With DFT (PBEsol), we obtain for ordered FrK3Te1.5Se0.5 (space group Fmm2) a conduction-band effective mass of 0.29 m_e.
With r2SCAN meta-GGA, we obtain for intermetallic Ni3Pd (space group I4/mmm) (on the lattice of Pt3Pd) (remark: without LO-TO splitting) a highest-frequency Γ mode without LO–TO splitting of 131 cm⁻¹.